HSE06 gives F on O's site next to a vacancy of La in rhombohedral LaAlO3 (R-3c) (in its lowest form at each charge) (remark: rough, as the host's stress is far from linear; not checked against measurements) a relaxation volume ΔV_rel of the -2 charge state, Fermi energy at the valence band edge of -0.4 Å^3, a V_rel (q = -2, EF = CBM) of 2.5 Å^3, a ∂E^f/∂ε_biax, (001) plane, tensile ε > 0, q = -2, EF = VBM of 87 meV/%, a lowest slope of formation energy vs. tensile strain among defect orientations, uniaxial stress along [100], charge -2, Fermi level at the valence band maximum of -47 meV/% and a maximum strain derivative of the defect formation energy over orientations, uniaxial tension along [100], charge state -2, Fermi level at the VBM of 52 meV/%.